* Au4 In1 Sr3 (Immm, #71): r2SCAN computed band gap with SOC 0.00 eV
* Au6InSb (P4/mmm): HSE06 computed band gap with SOC 0.00 eV
* FePt2Au (R-3m): r2SCAN computed band gap with SOC 0.00 eV
* F5 Hg1 Zn1 (C2/c, #15): HSE06 computed band gap with SOC 0.00 eV
* Ga1 Mn2 Pt1 (P4/mmm, #123): r2SCAN computed band gap with SOC 0.00 eV
* Ba2Au2SbAs (P-6m2): HSE06 computed band gap with SOC 0.00 eV
* Cu6 S8 W1 Zr1 (F-43m, #216): HSE06 computed band gap with SOC 2.13 eV
* Sr2Ni3PtGe4 (P-4m2): r2SCAN computed band gap with SOC 0.00 eV
* ThCuSnH (P-3m1): HSE06 computed band gap with SOC 0.00 eV
* C2 Ni1 Pa2 (I4/mmm, #139): r2SCAN computed band gap with SOC 0.00 eV
* IrNb3S8 (C2/m): HSE06 computed band gap with SOC 0.00 eV
* Ba4SrHf5O15 (R-3m): HSE06 computed band gap with SOC 5.13 eV
* Ba1 N1 Pt1 (P42/mmc, #131): HSE06 computed band gap with SOC 0.00 eV
* Cs1 O6 Os1 Pa1 (Imma, #74): r2SCAN computed band gap with SOC 0.00 eV
* YScPtGa (Amm2): r2SCAN computed band gap with SOC 0.00 eV
* Ag3Bi3MnSe8 (R-3m): r2SCAN+rVV10 computed band gap with SOC 0.00 eV